{"formula": "gaseous C(OH)2", "case": "name: dihydroxocarbon", "xc": "binary-encounter-Bethe (BEB) theory on Hartree-Fock orbitals with an ωB97M-V threshold", "remark": "not checked against measurements", "⟨σ_ion v⟩ for Maxwellian electrons at kT_e = 2 eV [m³/s]": 1.1e-16, "⟨σ_ion v⟩ for Maxwellian electrons at kT_e = 3 eV [m³/s]": 8.1e-16, "⟨σ_ion v⟩ for Maxwellian electrons at kT_e = 5 eV [m³/s]": 5.3e-15, "⟨σ_ion v⟩ for Maxwellian electrons at kT_e = 10 eV [m³/s]": 2.9e-14}
{"formula": "*CH2C(C)CH → *CH2C(C)C + *H over Ru(0001)", "xc": "harmonic transition-state theory on optB88-vdW//rev-vdW-DF2", "remark": "the same calculation in rev-vdW-DF2 missed its lab check on barriers", "log10(kf/s⁻¹) at 200 °C": 5.5, "log10(kf/s⁻¹) at 300 °C": 6.8, "log10(kf/s⁻¹) at 400 °C": 7.8, "log10 kb (s⁻¹ per site, unit coverages) at 300 °C": 8.5}
{"formula": "LaF3(0001)", "case": "reaction La* + 3 F* + 3 H2(g) → La vacancy + LaH3(g) + 3 HF(g) at a top La atom (originally bonded to 9 F), 1.33 nm² cell", "xc": "rev-vdW-DF2//r2SCAN+rVV10", "remark": "r2SCAN+rVV10 missed its lab check on which materials etch", "overall reaction energy per atom removed [eV]": 12.98}
{"formula": "cubic nickel monoaluminide", "sg": "Pm-3m, cubic", "case": "niobium on an aluminum site at an antiphase domain boundary lying on (110), displacement vector 1/2[1-11], after lateral displacement from the ideal structure", "xc": "RPBE on r2SCAN geometries", "remark": "not checked against measurements", "segregation energy at the site closest to the fault plane (negative = bound) [eV]": -0.234}
{"formula": "polar orthorhombic (Pca21) Hf0.5Zr0.5O2 with Gd on 6.25% of the cation sites and compensating vacancies on 1.56% of the O sites", "case": "(111) layer under equibiaxial strain of -1%, one Hf15Zr15Gd2O63 special quasi-random cell, domain-wall-free switching through Pbcm with oxygen displaced across the cation layers", "xc": "r2SCAN+rVV10", "remark": "this method missed its lab check; real films switch at far lower fields", "homogeneous-switching coercive field from the path's steepest slope, forward [MV/cm]": 16.6, "intrinsic coercive field from the maximum slope of the switching path, backward [MV/cm]": 15.4}
{"formula": "short-circuited Mo(110)/Hf0.5Zr0.5O2(001)/Mo(110) capacitor with a polar Pca2_1 film", "case": "8 cation planes thick, ordered alloy, bcc Mo strained to fit the film, abrupt single-domain model, polarization counted from cubic fluorite, with 1/2 O removed and 1/2 N added for each outermost cation at its top interface", "xc": "PBEsol on r2SCAN+rVV10 geometries", "remark": "not checked against measurements", "difference in average electron barrier height of the two interfaces (polarization up minus down) [eV]": 0.02, "energy per unit area for upward polarization relative to downward [J m-2]": -0.14}
{"formula": "Si-doped polar orthorhombic ZrO2 (Pca2₁) with Si on 6.25% of cation sites", "case": "(111) film, εxx = εyy = -2%, single SQS cell (Zr30Si2O64)", "xc": "r2SCAN+rVV10", "remark": "the polar phase is strongly distorted", "V per cation [Å³]": 33.22, "mean polar off-site displacement of the anion sublattice from fluorite [angstrom]": 0.209, "mean biaxial stress (tension positive) [GPa]": -7.1}
{"formula": "Si–Br bond-breaking reaction of SiH(SiH3)2–Br, a cluster model for Si following halogen-based etching, with OH⁻(aq)", "case": "3 additional explicit water molecules, 1 M etchant, direct pathway without adduct formation", "xc": "LC-ωPBE-D3(BJ)/SMD//B3LYP-D4", "remark": "this method missed its lab check; no saddle was found, so a constrained structure stands in for it", "Gibbs energy at 25 °C of the activated complex (forming Si···O, breaking Si···Br, transfer of H) minus that of the isolated reactants [kJ mol⁻¹]": 37.5}
{"formula": "amorphous In-Ga-Zn-O (In:Ga:Zn = 2:1:2)", "case": "O atom (bonded to 3 In and 1 Zn; 2.45 Å from the defect) at an O vacancy (charge 0; the missing O was bonded to 2 In and 2 Zn; nearest metals In at 2.0 Å, In at 2.2 Å, Zn at 2.6 Å, Zn at 3.1 Å and In at 3.7 Å)", "xc": "DFT-r2SCAN", "remark": "not checked against measurements; a learned potential made the glass; it may ionize in a larger cell; with the core hole its sign may differ", "initial-state O 1s binding energy relative to the average for oxygen in the defect-free film [eV]": 0.24, "initial-state chemical shift of the O 1s XPS binding energy from the same atom's defect-free value [eV]": 0.15}
{"formula": "aqueous cleavage of the Si-N bond of Si(NH2)3-NHSiH3 (a cluster model of silicon nitride) by H2O2 (keeping its O-O bond)", "case": "1 M etchant, 3 more waters treated explicitly, associative channel", "xc": "PBE0-D3(BJ)/SMD//B3LYP-D4", "remark": "this method missed its lab check", "free energy of the pre-reaction complex with respect to the isolated reactants at 25 °C [kJ mol⁻¹]": 4.8, "G_rel of the 1st TS (forming Si–O bond, 25 °C, zero at separated reactants) [kJ mol⁻¹]": 51.7, "G_rel of the 1st intermediate (adduct, T = 25 °C, referenced to separated reactants) [kJ mol⁻¹]": -7.8, "free energy of the hydrogen-transfer transition state TS2 with respect to the isolated reactants at 25 °C [kJ mol⁻¹]": 34.6, "relative Gibbs energy of the adduct INT2 (25 °C, separated reactants as zero) [kJ mol⁻¹]": 27.3, "free energy of the third transition state (Si-N bond breaking) with respect to the isolated reactants at 25 °C [kJ mol⁻¹]": 37.6}
{"formula": "F_O defect in amorphous InGaZnO4 with a low mass density of 5.24 g cm⁻³", "case": "oxygen site, original nearest neighbors: Zn 2.00 Å, In 2.04 Å, In 2.05 Å", "xc": "HSE06 (relaxed in HSE06)", "remark": "a learned potential made the glass; not checked against measurements; one site in one model", "E_CBM - E(1−/1+) [eV]": -0.45}
{"formula": "alpha-quartz SiO2", "sg": "P3221", "case": "C on Si's site next to N on O's site, charge 0, spin 1/2, about C1 symmetry, nucleus: N with 1 C at 1.43 Å and 1 Si at 1.74 Å, part of the defect and with the most spin", "xc": "DFT-HSE06", "p-orbital spin population in the atom's PAW sphere [electrons]": 0.558}
{"formula": "Ruddlesden-Popper Sr3Zr2O7", "case": "(001) film at +2% biaxial strain, space group Cmc21, the ideal Ruddlesden-Popper cell's axes a ≤ b, single domain at 0 K and fixed strain", "xc": "DFT-PBEsol", "remark": "not checked against measurements; the cell is polar, so this may be a frozen ferroelectric's response", "mean static relative permittivity": 35.1, "out-of-plane static dielectric constant": 18.0, "static relative permittivity along the a axis": 43.6, "b-axis static dielectric constant": 43.6, "c-axis static dielectric constant": 18.0}
{"formula": "gaseous ethylmethylamine (HNEtMe)", "case": "C atom (bonded to 2 H, N and C), isolated molecule", "xc": "r2SCAN ΔSCF on r2SCAN+rVV10 geometries", "C 1s core-electron binding energy (CEBE) relative to vacuum after calibration to a single measured line [eV]": 291.32, "ΔEB(C 1s) relative to C bound to 4 H in CH4(g) [eV]": 0.48, "initial-state C 1s chemical shift referenced to C bonded to 4 H atoms in the free CH4 molecule [eV]": 1.11, "final-state term of ΔBE(C 1s) vs. gas-phase CH4 (reference C bonded to 4 H) [eV]": -0.63}
{"formula": "gaseous Ru(EtCp)Me(CO)2⁻", "case": "doublet, anion of: dicarbonyl(ethylcyclopentadienyl)(methyl)ruthenium", "xc": "ωB97X-D3(BJ)", "ZPE [eV]": 5.243}
{"formula": "reaction Ti(Cp)* → Ti(cyclo[CCHCHCHCH])* + H* on Al-terminated γ-TiAl(110)", "xc": "harmonic transition-state theory on rev-vdW-DF2", "remark": "this method missed its lab check on barriers", "log10(kf/s⁻¹) at 200 °C": -3.5, "log10(kf/s⁻¹) at 300 °C": -0.7, "log10(kf/s⁻¹) at 400 °C": 1.2, "log10 kb (s⁻¹ per site, unit coverages) at 300 °C": 1.5}
{"formula": "the gas-phase reaction Al(N(CH3)2)(CH3)2 → AlH(CH3)2 + CH3NCH2", "xc": "CCSD(T)//PBE0-D3(BJ)", "remark": "the same calculation in ωB97M-V missed its lab check", "reaction enthalpy ΔrH at T = 298 K [kJ mol⁻¹]": 186.5}
{"formula": "amorphous In-Ga-Zn-O (In:Ga:Zn = 10:1:1)", "case": "O atom (bonded to 3 In and 1 Zn at 2.09 to 2.31 Å), defect-free, melt-quenched sample 4", "xc": "HSE06 on r2SCAN geometries", "remark": "such values missed their lab check; a learned potential made the glass", "C_Q(¹⁷O) [MHz]": 3.43}
{"formula": "interstitial O at the asymmetric 48.9° grain boundary (1 -4 0)/(-10 -2 7) (Σ51) in bcc Mo", "case": "site ranked 36 of 121 from the most stable by a learned potential, 0.81 solute atoms per nm²", "xc": "RPBE", "remark": "not checked against measurements", "segregation energy relative to the most stable bulk Mo site (negative = bound) [eV]": -1.85}
{"formula": "the gas-phase dissociative electron attachment e⁻ + VF3 → VF2 + F⁻", "xc": "CCSD(T)//ωB97X-D3(BJ)", "remark": "not checked against measurements", "reaction threshold energy from thermochemistry at 0 K [eV]": 1.89}
{"formula": "gas-phase dissociative ionization e⁻ + GaMe(tBu) → GaMe⁺ + tBu + 2 e⁻", "xc": "r2SCAN-D4//ωB97X-D3(BJ)", "remark": "not checked against measurements", "reaction threshold energy from thermochemistry at 0 K [eV]": 8.65}
{"formula": "cubic boron nitride", "case": "iron at an interstitial site (Fe_{i})", "xc": "DD-RSH-CAM", "remark": "a lower state may be missing; this method missed its lab check", "most positive thermodynamically stable charge state [e]": 2, "lowest stable charge state q [e]": -1}
{"formula": "amorphous HfO2 (6.7 OH/nm²) after dissociative adsorption of MoF6 to MoF5* and F* (one surface O transferred to Mo in the relaxed product)", "case": "reaction MoOF5* + H2 → MoHOF4* + HF, lateral cell area 1.19 nm², under 10 Pa of gas", "xc": "transition-state theory on r2SCAN+rVV10", "remark": "not checked against measurements; one patch of a glass that a learned potential made; the precursor's own reaction is doubtful; with estimated vibrations", "Arrhenius activation energy for desorption of the gaseous product at 250 °C [eV]": 0.67, "lg(A/s⁻¹), desorption of the gaseous product, T = 250 °C": 15.8, "log10 k_des (k_des in s⁻¹) for the gaseous product at 250 °C": 9.4}
{"formula": "RhAl thermal ALD on Al/Rh-terminated RhAl(110) using RhCl3 followed by AlH3(N(CH3)3)", "case": "doses: 10 Pa for 2 s then 100 Pa for 10 s, with 5 s purges", "xc": "a mean-field microkinetic model on optB88-vdW//rev-vdW-DF2 (worse than guessing on published processes)", "remark": "this model missed its lab check; growth from the precursor alone may be false; saturation is unsure, as dense layers rebuild the surface; unlimited, CVD-like growth from an endless supply of gas, off the film's composition, with solid C favoured; the co-reactant alone keeps depositing its own metal", "net Al GPC at 300 °C [atoms/nm²]": 3.9e+06, "net Rh GPC at 300 °C [atoms/nm²]": 68, "net Al GPC at 400 °C [atoms/nm²]": 1.1e+07, "net Rh GPC at 400 °C [atoms/nm²]": 2200}
{"formula": "Si(111):Cl (one Cl atop each top-layer Si atom) at an added Cl coverage of 6.9 per nm²", "case": "surface area of 1.15 nm² per cell", "xc": "rev-vdW-DF2//r2SCAN+rVV10", "remark": "a rebuilt layer, which a real surface needn't reach; r2SCAN+rVV10 missed its lab check on level shifts", "ΔV_vac relative to the unmodified surface, referenced to the bulk-like potential in the slab interior [eV]": 0.26}
{"formula": "gas-phase reaction Ru(C6H6) + C6H5OH → RuH(OC6H5)(C6H6)", "case": "second reactant: a molecular model of a phenolic hydroxyl; surface modeled: an oxidised carbon mask, or a resist", "xc": "ωB97X-D3(BJ) (ωB97X-V for some structures)", "reaction entropy change ΔS at 298 K and a pressure of 1 bar [J/(mol K)]": -179.1, "ΔZPE_rxn [kJ mol⁻¹]": -0.3}
{"formula": "hydrogen interstitial defect in amorphous In-Ga-Zn oxide of metal composition In:Ga:Zn = 3:2:1", "case": "H attached to both Zn (1.71 Å) and In (1.86 Å), 2.67 Å from the closest O, charge state q = -1", "xc": "DFT-r2SCAN", "remark": "a learned potential made the glass; this method's wavenumbers just missed their lab check", "highest H vibrational frequency in the harmonic approximation [1/cm]": 1574, "net atomic charge of H from Bader analysis [e]": -0.44}
{"formula": "the 180° domain wall on (31-40) in wurtzite ZnS", "case": "an IDB* with a kink every 3½ cells, whose step moves those kinks, at -4% biaxial strain across the polar axis", "xc": "r2SCAN+rVV10", "remark": "not checked against measurements", "wall energy [mJ/m²]": 256.9, "Ea for one-step motion of the whole domain wall, per unit area [mJ/m²]": 88.8, "depinning field for rigid motion of the whole domain wall at 0 K [MV/cm]": 28, "polarization change across the domain wall [μC cm⁻²]": 144.7}
{"formula": "amorphous In-Ga-O with In:Ga = 1:2", "case": "O atom (bonded to 1 In and 2 Ga; to 2 In and 1 Ga without the defect; 2.50 Å from the defect) at an O vacancy holding two H (charge 0; as two H on metals; the missing O was bonded to 1 In and 2 Ga; nearest metals Ga at 1.9 Å, In at 2.4 Å, In at 3.1 Å, Ga at 3.3 Å and Ga at 3.4 Å)", "xc": "HSE06 on r2SCAN geometries", "remark": "such values missed their lab check; a learned potential made the glass; includes a lasting rearrangement of the glass", "C_Q(¹⁷O) [MHz]": 3.90}
{"formula": "second transition state in the aqueous cleavage of the Si-Si bond of SiF-Si under the dimer of a nine-atom cage cut from Si(100) and capped with H (a cluster model of silicon) by OH⁻", "case": "3 further explicit waters, etchant at 1 mol/L, associative path; at this point: Si-Si breaks", "xc": "ωB97M-V/SMD//B3LYP-D4", "Wiberg bond index (WBI) for the Si-Si bond to the departing group": 0.16, "net atomic charge of the silicon centre from intrinsic atomic orbitals [e]": 1.08, "IAO charge q(Si) of the leaving atom [e]": -0.31}
{"formula": "polar orthorhombic (Pca21) HfO2 with Al on 12.5% of the cation sites, Ce on 6.25% of the cation sites and compensating vacancies on 3.12% of the O sites", "case": "stress-free, one quasi-random Hf26Al4Ce2O62 cell, uniform polarization reversal through the tetragonal structure", "xc": "r2SCAN+rVV10", "remark": "not checked against measurements; the tetragonal structure is distorted; the reversed state isn't stable", "barrier height to the tetragonal (t) phase [meV per formula unit]": 22.3}
{"formula": "a single Rh adatom on Rh(111) with a quarter monolayer of O", "xc": "transition-state theory on RPBE", "remark": "not checked against measurements; the added element's arrangement is assumed; the prefactor is assumed, and may be tenfold off", "site-to-site jump frequency per path along the easiest direction at 25 °C [s⁻¹]": 510000, "site-to-site jump frequency per path along the easiest direction at 100 °C [s⁻¹]": 1.7e+07, "site-to-site jump frequency per path along the easiest direction at 250 °C [s⁻¹]": 1e+09, "site-to-site jump frequency per path along the easiest direction at 400 °C [s⁻¹]": 1e+10}